[rev-vdW-DF2] amorphous SiO2 with a surface OH density of 4.1 nm⁻², band of the bend of OH bonded to Si (mixed with the antisymmetric Si-O stretch of O bonded to two Si; the lower in wavenumber of 2 such; one mode per cell) at the reacting site before the step O-H* + O-SiMe2(NMe2)* → (O)2SiMe2* + HNMe2 (earlier: SiMe2(NMe2)2 binds at O-H and loses NMe2 as HNMe2), 1.5 nm² cell (remark: such values missed their lab check in r2SCAN+rVV10; one small patch, and a learned potential made the glass): harmonic wavenumber = 1104 cm⁻¹